Calculated properties

OsCo2Fe [Cmcm, No. 63]; GGA-PBEsol; bulk modulus B_0: 293 GPa
Na3BO3 [P63/m, No. 176]; r²SCAN; bulk modulus B_0: 55 GPa
AuCu2Pd6 [P42/mnm, No. 136]; r²SCAN; bulk modulus B_0: 177 GPa
TcRu3 [Pmm2]; r²SCAN; bulk modulus B_0: 337 GPa
MnAl2 [C2/c]; r²SCAN; bulk modulus B_0: 93 GPa
ZrNbF6 [Fm-3m]; r²SCAN; bulk modulus B_0: 79 GPa
Os2Fe2Li2O9 [P-3c1, No. 165]; r²SCAN; bulk modulus B_0: 164 GPa
CsCl-type AuSc; r²SCAN; bulk modulus B_0: 117 GPa
VBN2 [P63mc, No. 186]; r²SCAN; bulk modulus B_0: 329 GPa
AgLi2F6 [P42/mnm, No. 136]; r²SCAN; bulk modulus B_0: 50 GPa
Nb3TiN4 [Pm-3m, No. 221]; r²SCAN; bulk modulus B_0: 319 GPa
Cu3SrO4 [P4/mmm, No. 123]; r²SCAN+U; bulk modulus B_0: 100 GPa